Computed values

| Compound | Symmetry | Method | Compression modulus [GPa] |
|---|---|---|---|
| ordered Cd0.75Hg0.25Se | No. 215 | PBE | 44 |
| Zr4TaC5 | No. 139 | PBEsol | 257 |